First-principles data

DFT (r2SCAN) predicts that tetragonal Ca1 Cu12 [I4/mmm, No. 139] has a crystal density of 7.90 g cm⁻³, an energy above the convex hull of competing phases of 27 meV/atom, a cohesive energy of 3.78 eV per atom and an electronic density of states at the Fermi level N(EF) of 0.31 per eV per atom.
RPA on RPBE's orbitals, for r2SCAN's lowest face gives CsCl-type TmCd [Pm3̄m, No. 221] a RPA surface energy of 1.24 J m⁻².